Calculated properties

We ran r²SCAN on FeNi6Sb in P4/mmm and found that its unsigned on-site spin magnetic moment (Fe, w/ SOC) is 3.25 μ_B. When C15H15AsMoO3Si in P-1 is calculated with r2SCAN+rVV10, the mean Bader basin volume V_Bader of Mo is 14.3 Å^3, the mean Bader basin volume V_Bader of H is 6.8 Å^3, the mean Bader basin volume V_Bader of Si is 4.5 Å^3, the mean Bader basin volume V_Bader of C is 11.9 Å^3, the mean Bader basin volume V_Bader of As is 25.6 Å^3 and the mean Bader basin volume V_Bader of O is 19.8 Å^3. We ran r²SCAN on ScPd3Si2 in C2/m and found that its density of states at the Fermi level is 0.51 per eV per atom. We ran r2SCAN+rVV10 on RbMgScTe3 in P21/m and found that its n(Te 5p) per atom summed over filled states is 5.0 and its normalized first moment of the occupied Te 5p projected density of states about the VBM is -1.93 eV. We ran r2SCAN shifted to the HSE06 gap on vanadium(V) oxide (V2O5) in C2/m and found that its direct absorption edge (α = 1 μm⁻¹) is 3.55 eV, its theoretical blueshift of the absorption onset from the bandgap is 0.27 eV, its direct absorption edge (α = 10 μm⁻¹) is 3.84 eV, its linear absorption coefficient (direct transitions, 589 nm) is 0.00 per μm and its limiting efficiency of a 0.5-micrometre-thick solar cell based on the direct absorption spectrum is 1.1 %. We ran r2SCAN+rVV10 on Ga4SnSb2Te in I-42m and found that its effective mass of electrons is 0.04 m_0. We ran r²SCAN on Ti5MoIr4 in P4/mmm and found that its Ti 3d partial density of states at the Fermi level per eV per Ti atom is 0.80, its Mo 4d partial density of states at the Fermi level per eV per Mo atom is 0.79 and its Ir 5d partial density of states at the Fermi level per eV per Ir atom is 0.70. When Ba2SmUO6 in I4/m is calculated with HSE (remark: 4f moments left out), the highest U on-site moment magnitude within atom-centered spheres is 0.88 μ_B. When MgV2I6 in C2/m is calculated with HSE, the highest V on-site moment magnitude within atom-centered spheres is 2.71 μ_B. When Sc4Pd3Pt in R-3m is calculated with r²SCAN, the n(Sc 3d) per atom summed over filled states is 1.8, the occupied Sc 3d band center relative to the Fermi level is -2.63 eV, the n(Pd 4d) per atom summed over filled states is 9.3, the occupied Pd 4d band center relative to the Fermi level is -3.68 eV, the n(Pt 5d) per atom summed over filled states is 9.0 and the occupied Pt 5d band center relative to the Fermi level is -3.96 eV. When Sr8CaMg2 in C2/m is calculated with r²SCAN, the Drude plasma frequency is 2.07 eV, the rms band velocity at the Fermi level is 2.93 ×10⁵ m/s, the product of resistivity and mean free path is 37.1 ×10⁻¹⁶ Ω m², the minimum plasma frequency is 1.91 eV, the maximum Drude plasma frequency is 2.21 eV and the ρ_0λ along the best axis is 31.9 ×10⁻¹⁶ Ω m². We ran r2SCAN+rVV10 on BaRuAs in P4/nmm and found that its n(Ba 5p) per atom summed over filled states is 6.0, its occupied Ba 5p band center relative to the Fermi level is -14.12 eV, its n(Ru 4d) per atom summed over filled states is 7.6, its occupied Ru 4d band center relative to the Fermi level is -2.38 eV, its n(As 4s) per atom summed over filled states is 1.6 and its occupied As 4s band center relative to the Fermi level is -11.61 eV. When Sc4CoNi2Rh in R-3m is calculated with r²SCAN, the n(Sc 3d) per atom summed over filled states is 1.9, the occupied Sc 3d band center relative to the Fermi level is -2.24 eV, the n(Co 3d) per atom summed over filled states is 7.9, the occupied Co 3d band center relative to the Fermi level is -2.13 eV, the n(Ni 3d) per atom summed over filled states is 8.8 and the occupied Ni 3d band center relative to the Fermi level is -2.35 eV. We ran r²SCAN on LaNi3Ga4 in P4/mmm and found that its wavelength of the reflectance dip is 420 nm and its dip reflectivity R_dip is 45 %. When TaIr5Al4 in P4/mmm is calculated with r²SCAN, the free-carrier plasma energy without interband screening is 5.33 eV, the lowest of the three principal unscreened plasma energies is 5.20 eV, the solar absorptivity of the opaque material is 47 %, the luminous transmittance of a 10 nm thick film is 30 %, the bandwidth of hyperbolic dispersion is 0.00 eV and the absorptive part ε_2 of the interband dielectric function averaged from 800 to 2500 nm is 16. We ran r²SCAN on La5CS4 in I4/m and found that its NN La–C separation is 2.69 Å and its NN La–S separation is 2.91 Å. We ran r2SCAN + spin-orbit coupling on CuP4Se3I in Cmce and found that its spin splitting of the valence band is 0.00 meV, its spin-splitting coefficient α_VB is 0.00 eV Å, its magnitude of the conduction-band spin splitting is 0.00 meV and its SOC-induced spin-splitting parameter α (conduction band) is 0.00 eV Å. We ran r2SCAN+U on Ni3(O2)4 in R-3 and found that its ρλ along the worst axis is 21.5 ×10⁻¹⁶ Ω m² and its spin polarization of the current is 44 %. When LaRh4Zn8 in I4/mmm is calculated with r²SCAN, the density of states at the Fermi level is 0.37 per eV per atom. We ran r²SCAN on PdPt14Sn in Amm2 and found that its Pt–Pt nearest-neighbor distance is 2.76 Å and its NN Pd–Sn separation is 2.77 Å. When Y3Au3Bi4 in I-43d is calculated with r2SCAN+rVV10, the valence-band separation E_v1 − E_v2 is 0.00 eV. When Sc3RhAg2 in Cmmm is calculated with r²SCAN, the density of states at the Fermi level is 0.66 per eV per atom. We ran r2SCAN+rVV10 shifted to the HSE06 gap on CsLaCdSe3 in Cmcm and found that its a-axis refractive index at 589 nm is 2.46, its refractive index at 589 nm for light polarized along b is 2.33 and its refractive index n in the crystallographic c direction at λ = 589 nm is 2.47. When Ir2Zn2B in Cmcm is calculated with r²SCAN, the Ir 5d partial density of states at the Fermi level per eV per Ir atom is 0.37, the Zn 3d partial density of states at the Fermi level per eV per Zn atom is 0.011 and the B 2p partial density of states at the Fermi level per eV per B atom is 0.12.